Calculated properties

With PBE, we obtain for a film with its surfaces parallel to the (0001) planes of Ir<sub>2</sub>Ni (around 13 Å thick, {111} surface in the parent cubic setting) a work function of 5.54 eV.
With PBE, we obtain for GeSn<sub>2</sub>N<sub>4</sub> in Pm (remark: doubtful) a hole eff. mass (directional harmonic avg.) of 2.261 m_e.